DFT results

Q: What does r2SCAN give for Sc3NbO (Pm-3m, cubic)?
A: The ratio of the two largest principal plasma energies (smaller/larger) is 1, the fraction of incident solar radiation absorbed by a flat surface is 43 %, the T_vis (daylight, 10 nm thick film) is 23 %, the −ε1/ε2 at 633 nm is 0.00, the R(633 nm) is 50 % and the reflectance difference between polarizations at 633 nm is 0 points.

Q: What does r2SCAN give for Cu3Sc3Te8 (R-3m, rhombohedral)?
A: The magnetic moment per atom is 0.00 Bohr magnetons per atom.

Task: estimate the r2SCAN result for the (210) surface of Ba2LuOsO6 (Fm-3m).
Answer: surface energy per unit area 1.48 J m-2

Q: What does a search for hops corrected in HSE06 (with a learned potential, which alone relaxed some or all structures) give for CaF2 (Fm-3m) (ion: F, by: vacancy, directions: 1)?
A: The F vacancy migration barrier along the lowest-energy path (HSE06) is 0.26 eV.